{"compound": "BN: monolayer hexagonal BN with 2 N removed, structure e84acd", "method": "PBEsol", "ΔE vs. initial structure [eV]": -1.75}
{"compound": "MoS2: monolayer MoS2 with 1 C added and 2 S removed, structure af882c", "method": "PBEsol", "ΔE vs. initial structure [eV]": -1.17}
{"compound": "Cu: the Cu(111) surface with 1 Cl, 2 O and 1 H added, structure d50c9f", "method": "PBEsol", "ΔE vs. initial structure [eV]": -0.73}
{"compound": "HfO2: monoclinic HfO2 with 2 Ta added, and 2 Hf and 1 O removed, in charge state +2, structure 68bcdd", "method": "PBEsol", "ΔE vs. initial structure [eV]": -0.02}